DFT results

[r2SCAN meta-GGA] Ba1 Cu2 Rh3 [P6/mmm]: free-carrier plasma frequency = 3.40 eV, Fermi-surface rms average of v_F = 3.62 ×10⁵ m/s, ρ·λ = 16.5 ×10⁻¹⁶ Ω m², minimum unscreened plasma frequency = 2.74 eV, max. plasma freq. = 3.69 eV, ρλ along the most favorable axis = 14.5 ×10⁻¹⁶ Ω m²
[r2SCAN meta-GGA] Cu4 In2 Mg1 Ti1 [P4/mmm]: free-carrier plasma frequency = 3.00 eV, Fermi-surface rms average of v_F = 5.39 ×10⁵ m/s, ρ·λ = 32.1 ×10⁻¹⁶ Ω m², minimum unscreened plasma frequency = 2.80 eV, max. plasma freq. = 3.10 eV, ρλ along the most favorable axis = 31.3 ×10⁻¹⁶ Ω m²
[r2SCAN meta-GGA] NiPtCu2 [C2/m]: free-carrier plasma frequency = 4.99 eV, Fermi-surface rms average of v_F = 5.19 ×10⁵ m/s, ρ·λ = 11.0 ×10⁻¹⁶ Ω m², minimum unscreened plasma frequency = 4.41 eV, max. plasma freq. = 5.72 eV, ρλ along the most favorable axis = 8.77 ×10⁻¹⁶ Ω m²
[r2SCAN meta-GGA] Ga1 N2 S1 V4 [P6̄m2]: free-carrier plasma frequency = 2.08 eV, Fermi-surface rms average of v_F = 1.58 ×10⁵ m/s, ρ·λ = 21.3 ×10⁻¹⁶ Ω m², minimum unscreened plasma frequency = 0.63 eV, max. plasma freq. = 2.50 eV, ρλ along the most favorable axis = 14.5 ×10⁻¹⁶ Ω m²
[r2SCAN meta-GGA] CeTh3N4 [Cmmm]: free-carrier plasma frequency = 4.21 eV, Fermi-surface rms average of v_F = 4.87 ×10⁵ m/s, ρ·λ = 15.4 ×10⁻¹⁶ Ω m², minimum unscreened plasma frequency = 4.09 eV, max. plasma freq. = 4.29 eV, ρλ along the most favorable axis = 14.7 ×10⁻¹⁶ Ω m²
[r2SCAN meta-GGA] Ag1 Al1 Li2 [F4̄3m]: free-carrier plasma frequency = 7.81 eV, Fermi-surface rms average of v_F = 10.8 ×10⁵ m/s, ρ·λ = 8.88 ×10⁻¹⁶ Ω m²
[r2SCAN meta-GGA] Ba1 Ir1 Ni2 [R3m]: free-carrier plasma frequency = 2.43 eV, Fermi-surface rms average of v_F = 2.12 ×10⁵ m/s, ρ·λ = 33.2 ×10⁻¹⁶ Ω m², minimum unscreened plasma frequency = 1.09 eV, max. plasma freq. = 2.88 eV, ρλ along the most favorable axis = 23.3 ×10⁻¹⁶ Ω m²
[r2SCAN meta-GGA] D019 TiCo₃: free-carrier plasma frequency = 4.18 eV, Fermi-surface rms average of v_F = 2.68 ×10⁵ m/s, ρ·λ = 10.0 ×10⁻¹⁶ Ω m², minimum unscreened plasma frequency = 3.35 eV, max. plasma freq. = 5.46 eV, ρλ along the most favorable axis = 5.72 ×10⁻¹⁶ Ω m²
[r2SCAN meta-GGA] RhIrCuGa [F-43m]: free-carrier plasma frequency = 6.13 eV, Fermi-surface rms average of v_F = 4.78 ×10⁵ m/s, ρ·λ = 7.12 ×10⁻¹⁶ Ω m²
[r2SCAN meta-GGA] As1 Au1 Hg1 Pd4 [P4/mmm]: free-carrier plasma frequency = 4.16 eV, Fermi-surface rms average of v_F = 7.17 ×10⁵ m/s, ρ·λ = 21.6 ×10⁻¹⁶ Ω m², minimum unscreened plasma frequency = 3.98 eV, max. plasma freq. = 4.51 eV, ρλ along the most favorable axis = 17.0 ×10⁻¹⁶ Ω m²
[r2SCAN meta-GGA] Ta2Be [I4/mcm]: free-carrier plasma frequency = 4.19 eV, Fermi-surface rms average of v_F = 4.17 ×10⁵ m/s, ρ·λ = 12.3 ×10⁻¹⁶ Ω m², minimum unscreened plasma frequency = 3.83 eV, max. plasma freq. = 4.82 eV, ρλ along the most favorable axis = 9.32 ×10⁻¹⁶ Ω m²
[r2SCAN meta-GGA] Ta1 V1 [Cmcm]: free-carrier plasma frequency = 2.93 eV, Fermi-surface rms average of v_F = 2.77 ×10⁵ m/s, ρ·λ = 17.5 ×10⁻¹⁶ Ω m², minimum unscreened plasma frequency = 2.39 eV, max. plasma freq. = 3.39 eV, ρλ along the most favorable axis = 14.1 ×10⁻¹⁶ Ω m²
[r2SCAN meta-GGA] Ag1 Pd8 Zn2 [C2/m]: free-carrier plasma frequency = 4.04 eV, Fermi-surface rms average of v_F = 4.04 ×10⁵ m/s, ρ·λ = 14.7 ×10⁻¹⁶ Ω m², minimum unscreened plasma frequency = 3.63 eV, max. plasma freq. = 4.51 eV, ρλ along the most favorable axis = 13.5 ×10⁻¹⁶ Ω m²
[r2SCAN meta-GGA] Ir3 La2 Rh1 Si4 [P4̄m2]: free-carrier plasma frequency = 3.81 eV, Fermi-surface rms average of v_F = 4.28 ×10⁵ m/s, ρ·λ = 15.8 ×10⁻¹⁶ Ω m², minimum unscreened plasma frequency = 2.12 eV, max. plasma freq. = 4.42 eV, ρλ along the most favorable axis = 12.3 ×10⁻¹⁶ Ω m²
[r2SCAN meta-GGA] Fe1 Ge2 Ni1 Yb1 [I4̄m2]: free-carrier plasma frequency = 2.10 eV, Fermi-surface rms average of v_F = 1.70 ×10⁵ m/s, ρ·λ = 21.0 ×10⁻¹⁶ Ω m², minimum unscreened plasma frequency = 1.86 eV, max. plasma freq. = 2.21 eV, ρλ along the most favorable axis = 19.3 ×10⁻¹⁶ Ω m²
[r2SCAN meta-GGA] Co1 Mn1 Pt1 Ti1 [F4̄3m]: free-carrier plasma frequency = 3.66 eV, Fermi-surface rms average of v_F = 4.23 ×10⁵ m/s, ρ·λ = 16.0 ×10⁻¹⁶ Ω m², transport spin polarization = 85 %
[r2SCAN meta-GGA] As1 B2 Nb5 [I4/mcm]: free-carrier plasma frequency = 3.12 eV, Fermi-surface rms average of v_F = 4.54 ×10⁵ m/s, ρ·λ = 25.3 ×10⁻¹⁶ Ω m², minimum unscreened plasma frequency = 3.11 eV, max. plasma freq. = 3.12 eV, ρλ along the most favorable axis = 25.0 ×10⁻¹⁶ Ω m²
[r2SCAN meta-GGA] Ba6AgZn5 [Cmmm]: free-carrier plasma frequency = 3.70 eV, Fermi-surface rms average of v_F = 4.80 ×10⁵ m/s, ρ·λ = 18.3 ×10⁻¹⁶ Ω m², minimum unscreened plasma frequency = 3.58 eV, max. plasma freq. = 3.86 eV, ρλ along the most favorable axis = 16.2 ×10⁻¹⁶ Ω m²
[r2SCAN+rVV10] Zn2GaF8 [P-1]: free-carrier plasma frequency = 0.78 eV, Fermi-surface rms average of v_F = 0.74 ×10⁵ m/s, ρ·λ = 70.5 ×10⁻¹⁶ Ω m², minimum unscreened plasma frequency = 0.29 eV, max. plasma freq. = 1.12 eV, ρλ along the most favorable axis = 43.1 ×10⁻¹⁶ Ω m²
[r2SCAN meta-GGA] La2 Mg5 Sc1 [I4/mmm]: free-carrier plasma frequency = 3.11 eV, Fermi-surface rms average of v_F = 3.38 ×10⁵ m/s, ρ·λ = 18.8 ×10⁻¹⁶ Ω m², minimum unscreened plasma frequency = 2.44 eV, max. plasma freq. = 3.39 eV, ρλ along the most favorable axis = 16.6 ×10⁻¹⁶ Ω m²
[r2SCAN meta-GGA] Co3 Fe2 Ni2 [C2/m]: free-carrier plasma frequency = 6.09 eV, Fermi-surface rms average of v_F = 4.79 ×10⁵ m/s, ρ·λ = 9.33 ×10⁻¹⁶ Ω m², minimum unscreened plasma frequency = 5.92 eV, max. plasma freq. = 6.31 eV, ρλ along the most favorable axis = 7.79 ×10⁻¹⁶ Ω m²
[r2SCAN meta-GGA] Pt2 Y3 Zn4 [C2/m]: free-carrier plasma frequency = 4.26 eV, Fermi-surface rms average of v_F = 4.69 ×10⁵ m/s, ρ·λ = 14.0 ×10⁻¹⁶ Ω m², minimum unscreened plasma frequency = 3.67 eV, max. plasma freq. = 5.02 eV, ρλ along the most favorable axis = 11.0 ×10⁻¹⁶ Ω m²
[r2SCAN meta-GGA] Ge3 La2 Pd1 Rh4 [P4̄m2]: free-carrier plasma frequency = 3.06 eV, Fermi-surface rms average of v_F = 3.86 ×10⁵ m/s, ρ·λ = 21.0 ×10⁻¹⁶ Ω m², minimum unscreened plasma frequency = 2.00 eV, max. plasma freq. = 3.47 eV, ρλ along the most favorable axis = 16.6 ×10⁻¹⁶ Ω m²
[r2SCAN meta-GGA] Co3RuAl4 [P4/mmm]: free-carrier plasma frequency = 3.93 eV, Fermi-surface rms average of v_F = 5.37 ×10⁵ m/s, ρ·λ = 18.2 ×10⁻¹⁶ Ω m², minimum unscreened plasma frequency = 3.82 eV, max. plasma freq. = 3.98 eV, ρλ along the most favorable axis = 17.4 ×10⁻¹⁶ Ω m²
[r2SCAN meta-GGA] Cu3 Se4 [C2/m]: free-carrier plasma frequency = 3.89 eV, Fermi-surface rms average of v_F = 4.58 ×10⁵ m/s, ρ·λ = 16.8 ×10⁻¹⁶ Ω m², minimum unscreened plasma frequency = 2.53 eV, max. plasma freq. = 4.50 eV, ρλ along the most favorable axis = 13.6 ×10⁻¹⁶ Ω m²
[r2SCAN meta-GGA] Al2 Au7 Cu1 [I4/mmm]: free-carrier plasma frequency = 7.32 eV, Fermi-surface rms average of v_F = 11.0 ×10⁵ m/s, ρ·λ = 10.5 ×10⁻¹⁶ Ω m², minimum unscreened plasma frequency = 7.30 eV, max. plasma freq. = 7.37 eV, ρλ along the most favorable axis = 10.3 ×10⁻¹⁶ Ω m²
[r2SCAN meta-GGA] Pd4 Sb3 Sn1 Sr2 [P4̄m2]: free-carrier plasma frequency = 4.55 eV, Fermi-surface rms average of v_F = 6.22 ×10⁵ m/s, ρ·λ = 15.3 ×10⁻¹⁶ Ω m², minimum unscreened plasma frequency = 3.48 eV, max. plasma freq. = 5.01 eV, ρλ along the most favorable axis = 13.0 ×10⁻¹⁶ Ω m²
[r2SCAN meta-GGA] Ga3 Y2 [Fdd2]: free-carrier plasma frequency = 2.84 eV, Fermi-surface rms average of v_F = 3.24 ×10⁵ m/s, ρ·λ = 22.1 ×10⁻¹⁶ Ω m², minimum unscreened plasma frequency = 2.12 eV, max. plasma freq. = 3.28 eV, ρλ along the most favorable axis = 17.5 ×10⁻¹⁶ Ω m²
[r2SCAN meta-GGA] BaPt4Si12 [Im-3]: free-carrier plasma frequency = 3.90 eV, Fermi-surface rms average of v_F = 4.25 ×10⁵ m/s, ρ·λ = 15.1 ×10⁻¹⁶ Ω m²
[r2SCAN+rVV10] Bi3 Ca3 Pt2 [Cmcm]: free-carrier plasma frequency = 2.55 eV, Fermi-surface rms average of v_F = 4.61 ×10⁵ m/s, ρ·λ = 36.6 ×10⁻¹⁶ Ω m², minimum unscreened plasma frequency = 2.03 eV, max. plasma freq. = 3.08 eV, ρλ along the most favorable axis = 26.3 ×10⁻¹⁶ Ω m²
[r2SCAN meta-GGA] Al4 Ti4 Zn1 [I4/mmm]: free-carrier plasma frequency = 2.91 eV, Fermi-surface rms average of v_F = 2.72 ×10⁵ m/s, ρ·λ = 17.0 ×10⁻¹⁶ Ω m², minimum unscreened plasma frequency = 2.26 eV, max. plasma freq. = 3.89 eV, ρλ along the most favorable axis = 10.1 ×10⁻¹⁶ Ω m²
[r2SCAN meta-GGA] calcium iridate [R3̄]: free-carrier plasma frequency = 0.49 eV, Fermi-surface rms average of v_F = 1.50 ×10⁵ m/s, ρ·λ = 315 ×10⁻¹⁶ Ω m², minimum unscreened plasma frequency = 0.10 eV, max. plasma freq. = 0.60 eV, ρλ along the most favorable axis = 213 ×10⁻¹⁶ Ω m²